{"compound": "Zr diffusing along the Rh(111)/TiN(111) CSL interface (Ti termination)", "system": "lattices matched 16:13 by surface cells, in-plane rotation 13.9°, TiN lattice strained to fit by -0.4% and -0.4%", "method": "DFT-r2SCAN", "remark": "this method missed its lab check; an idealized interface; metastable, as the host can rebuild around the defect", "energy of the pair of substitutional Zr and a vacancy on Rh sites above the most stable state of Zr there [eV]": 1.24}